Simulation summary

formula & space group & system & method & remark & work function Φ [eV] \\
\hline
V5Cr4Zn & P4/mmm & (101) surface, 5.7 Å film & LDA & - & 3.9 \\
Co2NiAl3(11-20) surface & P3m1, No. 156 & d_slab = 6.7 Å & HSE06 & doubtful & 4.2 \\
Sr2Ga2Ge(010) surface & C2/m, No. 12 & d_slab = 8.4 Å & r²SCAN+D3(BJ)-ATM & - & 3.3 \\
Nb3W(0001) surface & R-3m, No. 166 & d_slab = 3.7 Å & r²SCAN+SOC & - & 3.7 \\
Ru4CoAl5(110) surface & P4/mmm, No. 123 & d_slab = 8.3 Å & HSE06 & - & 4.9 \\
V2MoMn(110) surface & F-43m, No. 216 & d_slab = 8.3 Å & WC & - & 4.4 \\
Mg2YAg & - & slab model of the (110) surface, thickness of about 7 Å, with substitution of the outermost Mg by Hg & optPBE-vdW & - & 3.8 \\
Ti4CuBi2 & I4/mcm & (101) surface, 10.9 Å film & HSE06 & - & 3.7 \\
Y5CuIn4(110) surface & P4/mmm, No. 123 & d_slab = 7.4 Å & PBEsol & - & 3.6 \\
CaGa4(100) surface & I4/mmm, No. 139 & d_slab = 6.5 Å & LDA & - & 4.4 \\
Au2Pd3Sn2(001) surface & C2/m, No. 12 & d_slab = 6.5 Å & r2SCAN & - & 4.5 \\
Ag4In(0001) surface & R-3m, No. 166 & d_slab = 11.7 Å & HSE12s & - & 4.1 \\
HfTaAg & P4/nmm & (001) surface, 9.6 Å film & PBEsol & - & 4.2 \\
WMoSiGe3(010) surface & Cm, No. 8 & d_slab = 9.8 Å & WC & - & 4.6 \\
La2YRhPd2Sn3(010) surface & Amm2, No. 38 & d_slab = 13.1 Å & HSE06 & - & 2.6 \\
D019 WIr3 & P63/mmc & (0001) surface, 6.6 Å film & r2SCAN & - & 5.4 \\
YRh2Ga2 & - & (100) film, about 8 Å thick (on the ordered crystal's own axes), with Ge for the outermost Ga & PBEsol & - & 4.2 \\
Ti3Ni3GeSi2 & - & (10-10) film, about 10 Å thick (on the ordered crystal's own axes) & PBEsol & - & 3.7 \\
WTiSiC3(11-20) surface & P3m1, No. 156 & d_slab = 6.3 Å & PBEsol & - & 4.2 \\
Pt2Ag5 & C2/m & (100) surface, 8.9 Å film & LDA & - & 5.4 \\
CoCuSnBi(11-20) surface & P3m1, No. 156 & d_slab = 4.1 Å & PBEsol & - & 4.2 \\
FePt4Zn(101) surface & P4/mmm, No. 123 & d_slab = 10.6 Å & HSE06 & - & 4.7 \\
SrRhAs & P63/mmc & (11-20) surface, 4.2 Å film & r2SCAN & - & 3.3 \\
AuZn2Ga & P4/mmm & (110) surface, 12.3 Å film & r²SCAN+SOC & - & 4.4 \\
MnSnS4 & P2/m & sheet, 2 layers & rVV10 & - & 6.3 \\
Nb5Te(010) surface & Cmmm, No. 65 & d_slab = 6.9 Å & PBEsol & - & 4.9 \\
Ti5AlSb2 & I4/mcm & (101) surface, 11.5 Å film & HISS & - & 3.8 \\
TiNb4(100) surface & C2/m, No. 12 & d_slab = 13.4 Å & r²SCAN+D3(BJ)-ATM & - & 3.6 \\
Hf2SnSe6 & P-31m & sheet, 4 layers & LDA & doubtful & 6.0 \\
CaPt4Ge2(001) surface & P42/mnm, No. 136 & d_slab = 3.9 Å & r²SCAN+SOC & - & 4.2 \\
Ti2Nb3N5 & C2/m & (001) surface, 9.7 Å film & r²SCAN+D3(BJ)-ATM & - & 3.2 \\
ScPdP(10-10) surface & P-62m, No. 189 & d_slab = 17.0 Å & HISS & - & 2.7 \\